First-principles data

With optB88-vdW//rev-vdW-DF2, we obtain for the reaction 2 Mo(s) + B2H6(g) → 2 MoB(s) + 3 H2(g) (remark: not checked against measurements) an electronic reaction energy of -1.77 eV, a reaction free energy with each gas at 1 bar (200 °C) of -3.10 eV, a reaction free energy with each gas at 1 bar (300 °C) of -3.30 eV and a reaction free energy with each gas at 1 bar (400 °C) of -3.51 eV.
With r2SCAN+rVV10, we obtain for tetrakis(dimethylamido)hafnium adsorbed on a full inhibitor layer of iodoethane (bound by EtI → C2H4* + I* + ½ H2; 2.5 per nm²) on clean Ru(0001) surface (A = 1.57 nm² per cell) (remark: not checked against measurements) a molecular adsorption energy (negative if bound) of -1.01 eV.
Calculations on an O atom (bonded to 1 In, 1 Ga and 1 Zn at 1.80 to 2.17 Å) (the lower in coupling of 2 such) in amorphous InGaZnO4 of low density (5.24 g/cm³) (defect-free, quenched sample 6) with LAK on r2SCAN geometries (remark: such values missed their lab check; a learned potential made the glass; the sign means little, as η is near 1) yield a quadrupole coupling C_Q of ¹⁷O of 4.11 MHz.
With transition-state theory on rev-vdW-DF2//r2SCAN+rVV10, we obtain for the reaction [C4H10O3P]* + HfCl4 → Cl* + [C4H10O3P]HfCl3* at a full inhibitor layer of butylphosphonic acid (bound by BuPO3H2 → PC4H10O3* + ½ H2; 5.4 per nm²) on clean Cu(111) surface (1.48 nm² supercell, gas pressure 10 Pa) (remark: not checked against measurements; a higher saddle may lie on the way; an inhibitor lifts off the surface, over an unknown barrier; from a constrained structure, not a true saddle; includes a rearrangement of the surface; the product can fall back, so it assumes a further step that takes 1 s; the top may be a constrained point on the way into the layer; with estimated vibrations) a log10 of the net rate per site in s⁻¹, ignoring competing reactions (150 °C) of -15.5, a log10 of the net rate per site in s⁻¹, ignoring competing reactions (250 °C) of -15.0 and a log10 of the net rate per site in s⁻¹, ignoring competing reactions (350 °C) of -14.7.
Calculations on Ti ad-cluster of 5 atoms on W(110) (most stable 3D or vertical isomer) with r2SCAN+rVV10 yield a shortest Ti-Ti distance within the cluster of 2.44 Å, a shortest distance to a surface W atom of 2.43 Å, a net Bader charge on the cluster of 2.74 e, a net Hirshfeld spin moment on the cluster of 3.2 μB and an adhesion energy against the free cluster frozen in this shape (positive if bound) of 15.90 eV.
Calculations on Pt on Zr's site in ZrO2 (P42/nmc) with r2SCAN with HSE06 band edges (remark: a further charge may be stable; the carriers may be the host's own; a charge may not be stable) yield a highest stable charge of 6 e.
Calculations on Ge on Si's site next to interstitial H in alpha-quartz SiO2 (P3221) (charge 0, spin 1/2, about C1 symmetry, nucleus: O with 2 Si at 1.61 to 1.62 Å, 3.25 Å from the atom with the most spin) with r2SCAN on HSE06 geometries (remark: this charge is never the stable one) yield a quadrupole coupling eQVzz/h of ¹⁷O of -5.14 MHz and a net spin on the atom (in its Voronoi cell) of 0.016 electrons.
Calculations on the gas-phase dissociative electron attachment e⁻ + GeCl3(OPh) → GeCl3 + OPh⁻ with PBE0-D3(BJ)//ωB97X-D3(BJ) (remark: not checked against measurements) yield a thermochemical threshold energy at 0 K of 0.51 eV.
With r2SCAN+rVV10, we obtain for the reaction Hf(dmae)2* + 2 Cl* → Hf vacancy + HfCl2(dmae)2(g) (dmae = 2-dimethylaminoethoxide) at a top Hf atom (originally bonded to 4 O and 3 Cl) on chlorinated monoclinic HfO<sub>2</sub>(-111) surface at a Cl coverage of 9.2 nm⁻² (surface area of 1.31 nm² per cell) (remark: not checked against measurements; includes the strain of a crowded layer; may include a rearrangement of the surface) a desorption energy of the etch product of 2.14 eV.
With r2SCAN+rVV10, we obtain for a bilayer of WSSe (S-W-Se from the bottom) on MoSSe (Se-Mo-S from the bottom) in AbA BaB stacking (anion positions in capital letters, lowest plane first, strained to remove the lattice mismatch) (remark: not checked against measurements) a calculated band gap of 1.01 eV.
Calculations on the reaction CH3N(C)CH2CH2NCH3* → CH3N(C)CH2CH2NCH2* + H* on Al/Ni-terminated NiAl(110) with harmonic transition-state theory on optB88-vdW//rev-vdW-DF2 (remark: the same calculation in rev-vdW-DF2 missed its lab check on barriers) yield a log10 of the forward rate constant in s⁻¹ (200 °C) of 3.8, a log10 of the forward rate constant in s⁻¹ (300 °C) of 5.4, a log10 of the forward rate constant in s⁻¹ (400 °C) of 6.5 and a log10 of the backward rate constant in s⁻¹ (300 °C, per site at unit coverages) of 6.0.
With DD-RSH-CAM, we obtain for Ca on the Al site in α-Al<sub>2</sub>O<sub>3</sub> (remark: a lower state may be missing; a charge may not be stable; this method missed its lab check on levels) an emission width at 300 K (electron capture at charge 0) of 1.00 eV.
Calculations on tetragonal MoSi<sub>2</sub> (I4/mmm) (C11b phase, sheared on the (110) plane in the [1-11] direction at a fixed hydrostatic pressure of −2 GPa, remaining stresses relaxed, stress and strain measured from the hydrostatically loaded crystal) with r2SCAN yield a volume change (at 1.4% shear strain) of 0.0 %, a volume change (at 3.5% shear strain) of 0.1 %, a volume change (at 7% shear strain) of 0.3 %, a volume change (at 10.5% shear strain) of 0.7 %, a volume change (at 14% shear strain) of 1.2 % and a volume change (at 17.5% shear strain) of 1.9 %.
Calculations on C54 TiSi2(001) with a flat, clean surface (157 Å² surface cell, with a the shortest axis and c the longest) with r2SCAN (remark: not checked against measurements; the bare face reconstructs in this cell) yield a fraction of reflected electrons that keep their in-plane wavevector of 0.79 and a fraction of electrons reflected into another band of 0.26.
With DD-RSH-CAM, we obtain for Nb on the Si site in α-Si<sub>3</sub>N<sub>4</sub> (at the 6c position, 4 × N at ⟨d⟩ = 1.74 Å) (remark: this method missed its lab check on levels) an emission width at 300 K (electron capture at charge +1) of 0.69 eV.
Calculations on the reaction cyclo[C(CHCH2)CHCHCHCH]* + O* → cyclo[C(CHCH)CHCHCHCH]* + OH* on Ir(211) with harmonic transition-state theory on r2SCAN+rVV10//rev-vdW-DF2 (remark: the same calculation in rev-vdW-DF2 missed its lab check on barriers) yield a log10 of the forward rate constant in s⁻¹ (200 °C, per site at unit coverages) of -2.0, a log10 of the forward rate constant in s⁻¹ (300 °C, per site at unit coverages) of 0.6, a log10 of the forward rate constant in s⁻¹ (400 °C, per site at unit coverages) of 2.5 and a log10 of the backward rate constant in s⁻¹ (300 °C, per site at unit coverages) of 3.1.
With ωB97M(2) with measured sublimation enthalpies, we obtain for the reaction Mo(N(CH3)2)4(g) + 4 HI(g) → Mo(s) + 2 CH3NCH2(g) + 4 CH3I(g) + 2 NH3(g) (remark: the same calculation in ωB97M-V missed its lab check) a reaction enthalpy at 298 K of -0.84 eV.
With HSE06, we obtain for H in an interstitial position in ZnTe (ground-state configuration along the migration path) (remark: a rival form or path lies close; not checked against measurements) a relaxation volume (charge +1, Fermi level at the valence band top) of 19.1 Å³ and a relaxation volume (charge +1, Fermi level at the conduction band bottom) of 36.6 Å³.
Calculations on a surface N atom (bonded to H and 3 Ga; level with the adsorbate-free surface's top heavy atom) beside reacted acetic acid (split into C2H3O2 (on Ga) and H (on N)) on bare GaN(10-10) surface (coverage 1.01 × 10¹⁴ cm⁻²) with PBEsol ΔSCF on r2SCAN+rVV10 geometries (remark: its lab check passed, but had no case like this; other products may be lower) yield a core-level N 1s binding energy (from the vacuum level of the adsorbate-free surface, calibrated to one measured line) of 403.08 eV and a core-level N 1s binding-energy shift (relative to the substrate's own line) of 1.00 eV.
With transition-state theory on rev-vdW-DF2//r2SCAN+rVV10, we obtain for the reaction [C6H6N]* + RuCp2 → C5H5* + [C6H6N]Ru(C5H5) (RuCp2 = bis(cyclopentadienyl)ruthenium) at a full inhibitor layer of aniline (bound by aniline → C6H6N* + ½ H2; 4.5 per nm²) on bare TiN(100) surface (1.78 nm² supercell, gas pressure 10 Pa) (remark: not checked against measurements; from a constrained structure, not a true saddle; its electronic state is in doubt; with estimated vibrations) a log10 of the rate constant of the reaction from the adsorbed state in s⁻¹ (250 °C) of -35.4.
Calculations on the reaction Si-O + NH3 → Si-NH2 + H-O of one molecule with one Si-O bond in organosilicate glass (SiCOH) with two methyl groups to three Si (modelled as Si27C18O45H54) (mean over 3 typical bonds) with PBE0-D3(BJ) on r2SCAN+rVV10 geometries (remark: the same calculation in r2SCAN+rVV10 missed its lab check on reaction energies; the glass is a bond-switching model) yield a reaction energy (from the free gas and the empty glass, negative if favourable) of 0.66 eV.
Calculations on surface-bound CH<sub>3</sub>NCH<sub>2</sub> on aluminum-terminated θ-CuAl<sub>2</sub>(001) with rev-vdW-DF2 (remark: this method missed its lab check) yield an adsorption energy (negative if bound) of -2.39 eV and a formation energy (against CH4(g), NH3(g) and H2(g)) of 0.72 eV.
With transition-state theory on rev-vdW-DF2//r2SCAN+rVV10, we obtain for tetrakis(dimethylamido)molybdenum adsorbed on amorphous TiO<sub>2</sub> with 4.1 OH/nm² (1.46 nm² supercell, gas pressure 10 Pa) (remark: not checked against measurements; an electron probably moves on adsorption; one patch of a glass that a learned potential made) a log10 of the equilibrium fractional coverage by the intact molecule, ignoring reactions (250 °C) of -0.8.
With r2SCAN, we obtain for an O atom (bonded to 1 In, 1 Ga and 1 Zn; 1.50 Å from the defect) at interstitial H (charge -1; as a hydroxyl; nearest metals Zn at 2.5 Å, Ga at 2.5 Å, Zn at 2.5 Å, In at 2.6 Å and In at 2.8 Å) in amorphous 3:1:1 indium-gallium-zinc oxide (remark: such values missed their lab check; a learned potential made the glass; it may ionize in a larger cell; metals trap two of the electrons, and in HSE06 such forms are almost never as stable as charge +1; includes a lasting rearrangement of the glass) a quadrupole coupling C_Q of ¹⁷O of 4.11 MHz and a field-gradient asymmetry η of 0.75.
Calculations on an isolated neutral B–As atom pair (pair potential normalized to the Coulomb repulsion of the bare nuclei, lowest electronic state obtained) with scalar-relativistic r2SCAN (remark: not checked against measurements) yield a screening function (0.35 Å apart) of 0.143, a screening function (0.4 Å apart) of 0.118, a screening function (0.45 Å apart) of 0.0951, a screening function (0.5 Å apart) of 0.0766, a screening function (0.6 Å apart) of 0.0508 and a screening function (0.7 Å apart) of 0.0350.
Calculations on the aqueous Si(OH)<sub>3</sub>-OSiH<sub>3</sub> + HCl reaction (Si–O cleavage, SiO<sub>2</sub> cluster model) (associative reaction path, 1 M etchant as a preformed complex, 3 added explicit waters) with PBE0-D3(BJ)/SMD//B3LYP-D4 (remark: this method missed its lab check) yield a Gibbs energy of the reactant complex relative to the separated reactants (25 °C) of 10.0 kJ/mol, a Gibbs energy of the first transition state relative to the separated reactants (Si-Cl forms and 2 H transfers, 25 °C) of 83.8 kJ/mol, a Gibbs energy of the second transition state relative to the separated reactants (Si-O breaks, 25 °C) of 93.4 kJ/mol and a Gibbs energy of the product complex relative to the separated reactants (25 °C) of 50.9 kJ/mol.
With RPBE on r2SCAN+rVV10 geometries, we obtain for isolated W atom on defective free-standing ML 1H-MoS<sub>2</sub> (one V_S, upper S sublayer) (remark: the same calculation in r2SCAN+rVV10 missed its lab check) an energy relative to the free atom (at the transition state for passing through) of -0.74 eV and an energy relative to an adatom on the pristine sheet (at the transition state for passing through) of 0.57 eV.
Calculations on tetragonal (P42/nmc) Hf0.5Zr0.5O2 with La on 6.25% of the cation sites, Si on 3.12% of the cation sites and compensating vacancies on 1.56% of the O sites (stress-free, one quasi-random Zr15Hf14La2SiO63 cell) with r2SCAN+rVV10 (remark: not checked against measurements; the tetragonal cell is distorted, and is tetragonal only on average) yield a mean optical permittivity of 4.84.
With r2SCAN, we obtain for Mg on the Ga site in β-Ga<sub>2</sub>O<sub>3</sub> (C2/m) (Ga sublattice position coordinated by 6 O atoms, mean separation 2.00 Å, total spin magnetization 1 μB (charge state 0), 0 μB (charge state -1)) (remark: the host also self-traps holes; this level is far from its measurements; such energies were too low in their lab check) a vertical photoionization energy (hole release from charge 0) of 0.68 eV.
Calculations on the aqueous conversion of [Hf(C4H3O6)(OH)3(H2O)]²⁻ (distorted octahedral, singlet, ligand bound by 1 alcohol O and 1 carboxyl O, protonated at alcohol O) to [Hf(C4H3O6)(OH)3]²⁻ (octahedral, singlet, ligand bound by 1 alcohol O and 2 carboxyl O, protonated at alcohol O) (balanced by liquid water; ligand, in any protonation state: L-tartrate) with LC-ωPBE-D3(BJ)/SMD//B3LYP-D4 with no outer waters (remark: not checked against measurements) yield a standard Gibbs energy change at 25 °C of -21.2 kJ/mol.
With HSE06-D3(BJ)//r2SCAN+rVV10, we obtain for the reaction Ru(C6H6)(chd) → Ru(C6H6)* + chd (Ru(C6H6)(chd) = (benzene)(1,3-cyclohexadiene)ruthenium) on amorphous Ta2O5 with 4.7 OH per nm² (1.27 nm² cell) (remark: not checked against measurements; one patch of a glass that a learned potential made; the slab has a lower form) a reaction energy (from the separated reactants to the adsorbed products) of 0.44 eV, a reaction energy (from the separated reactants to the separated products) of 1.19 eV and a desorption energy of the gaseous product of 0.76 eV.
With r2SCAN+rVV10//rev-vdW-DF2, we obtain for solid Ti(C15H28N3)(NMe2)3 (C15H28N3 has SMILES CN(C)C(=NC1CCCCC1)[N-]C1CCCCC1) (molecular solid crystallizing in P21/c, primitive cell containing 4 formula units) (remark: the same calculation in rev-vdW-DF2 missed its lab check on differences between like compounds) a static sublimation energy (no vibrations) of 149.1 kJ/mol and a sublimation enthalpy at 298 K of 145.5 kJ/mol.